Simulation summary

compound	symmetry	system	functional	remark	result
Li2Ca3Mg2Al2N6	P21/c	-	an estimate of Ce³⁺'s light (r2SCAN+U ΔSCF and a learned potential's force constants, scaled to measurement)	-	estimated energy of Ce³⁺'s 5d-4f emission 1.43 eV
MoPt3	C2/m	-	DFT-r2SCAN	-	density 18.62 g/cm³; energy above competing phases 0 meV/atom; cohesive energy 5.99 eV/atom; states at Fermi level 0.56 per eV per atom
LiSnN (lithium tin nitride)	P6_3mc	-	DFT-HSE06	-	calculated least direct gap 2.36 eV
ZrGa2Al intermetallic	P-3m1	(10-11) facet	DFT-r2SCAN	-	work function 4.12 eV
SrPbF4 (strontium lead fluoride)	P4/mmm	-	r2SCAN+rVV10	-	net magnetic moment 0.00 μB/atom
IrSiTe	P2_1/c	-	r2SCAN+rVV10	-	volume 19.3 Å³/atom
Cd2GeHgS6Sr (001)	Cc	-	DFT-r2SCAN	may be polar	surface energy 0.44 J/m2
CaCe3Co4Si4 (calcium cerium cobalt silicide)	P4mm	-	DFT-r2SCAN	-	largest atomic moment 0.88 μB; magnetisation 0.01 T; size of the spin polarisation at Fermi level 37 %